Crystal  Symmetry  System  Functional  Remark  Result  experiment
Sn2Ge2Se3Te  Pm  sheet, 2 layers  PBE0@PBE  doubtful  ionisation energy 4.6 eV  -
GaAlO3  R3c  (11-20)-oriented surface, 9.8 Å thin film  HSE06@PBE  -  EA 4.4 eV  -
alpha-magnesium hydride  P42/mnm  -  PBE+D3  doubtful: it includes the strain energy of another functional's geometry  formation energy from the elements -0.2 eV per atom  formation enthalpy -0.26 eV/atom (298.15 K)
FeGeSi  Ima2  (0 1 0)-oriented surface, 8.5 Å thin film  SevenNet-0 (machine-learned potential)  -  surface energy σ 1.0 J m⁻²  -
L12 Fe3Pt  Pm-3m  (111) surface, 4.3 Å film  GGA-PBEsol  -  DOS within ~0.2 eV of E_F 1.271 states/eV per atom; spin polarization ratio near the Fermi energy -63.03 %; largest single-site spin moment (m_max) 2.920 μ_B  -
NbVCO  R3m  (11-20)-oriented surface, 9.1 Å thin film  r2SCAN+rVV10  -  work function Φ 3.8 eV  -
InGaS2  R3m  germanium dopant on a gallium site, substitution level 1/7  PBE+D3(BJ)  -  substitution energy E_sub 1.6 eV  -
AuCuSb2  P-3m1  -  GGA-PBE  -  minimum optical phonon frequency ω_min at the Γ point (imaginary modes negative) 66.99 1/cm  -
TiMoS2Te2  P-6m2  As substituting for Te, 1 in 8  PET-OMat-S (machine-learned potential)  doubtful: it includes the strain energy of another functional's geometry  substitution energy E_sub 0.6 eV  -
LiAc4HgGe2  R-3m  barium dopant on an actinium site (8-fold site), doped with 25% barium  WC  -  DOS within ~0.4 eV of E_F 0.807 states/eV per atom  -
HfZrTiSe6  P3m1  -  optB88-vdW  doubtful  DOS within ~0.4 eV of E_F 0.200 states/eV per atom  -
Si3C2Ge  P3m1  neutral germanium-site vacancy, 24-atom cell, chemical potentials of the pure elements  GGA-PBEsol  -  formation energy E_f -1.0 eV  -
B2NAs  C2/m  (0 1 0)-oriented surface, 5.2 Å thin film  GGA-PBE  -  surface energy σ 0.7 J m⁻²  -
Zr3Ta3Mo2Si4  Amm2  -  SCAN  -  DOS within ~0.4 eV of E_F 0.604 states/eV per atom  -
fcc copper  -  neutral nitrogen interstitial defect, 27 atoms/cell  GGA-PBE  -  DOS within ~0.4 eV of E_F 0.297 states/eV per atom  -
CoNiAl2  P21  neutral Al-on-Ni antisite, 32-atom cell, from the pure elements  PET-OMat-S (machine-learned potential)  -  formation energy E_f 0.6 eV  -